We ran rev-vdW-DF2 on NiCp2 adsorbed on bare cubic TaN(100), distorted (coverage 0.65 per nm², intact) (remark: partly dissociated, with a bond stretched by over 18%; the thin slab distorts; the surface is metastable, as it has a lower form) and found that its shortest bond from adsorbate Ni to surface Ta is 2.60 Å.